DFT results

## Ti5Ge in P-62m
OFR2 results
remark: doubtful: it includes the strain energy of another functional's geometry
ΔH<sub>f</sub>: -0.23 eV/atom

## YS<sub>2</sub> in #14
r2SCAN-L results
ΔH<sub>f</sub>: -1.95 eV/atom

## ordered Ta<sub>0.3</sub>Nb<sub>0.7</sub> in #12
DFT-HSE06 results
ΔH<sub>f</sub>: 0.00 eV/atom

## TaMnPd<sub>6</sub> in #123
DFT-HSE06 results
remark: doubtful: it includes the strain energy of another functional's geometry
ΔH<sub>f</sub>: -0.64 eV/atom

## TiTa<sub>2</sub>SnSe<sub>8</sub> in #10
r2SCAN+rVV10 results
ΔH<sub>f</sub>: -0.88 eV/atom

## RhCu4Ag4 in I4/mmm
rev-vdW-DF2 results
remark: doubtful: it includes the strain energy of another functional's geometry
ΔH<sub>f</sub>: 0.14 eV/atom

## AuNiF6 in P-3
DFT-PBEsol results
ΔH<sub>f</sub>: -1.22 eV/atom

## ordered Zr<sub>0.5</sub>Ti<sub>0.5</sub>Co in #123, P4/mmm-ordered, unlike-pair fraction 67%
DFT-PBEsol results
ΔH<sub>f</sub>: -0.32 eV/atom

## PbZnPt3Sb in #8
DFT-r2SCAN results
ΔH<sub>f</sub>: -0.41 eV/atom

## Hf<sub>2</sub>ReCo<sub>3</sub> in #194
TM results
remark: doubtful: it includes the strain energy of another functional's geometry
ΔH<sub>f</sub>: -0.38 eV/atom

## FeRu<sub>2</sub>Co<sub>2</sub>Pt<sub>4</sub> in #8
PET-OMat-S (machine-learned potential) results
ΔH<sub>f</sub>: 0.01 eV/atom

## Co<sub>3</sub>CuAl<sub>3</sub> in #160
DFT (LDA) results
remark: doubtful: it includes the strain energy of another functional's geometry
ΔH<sub>f</sub>: -0.07 eV/atom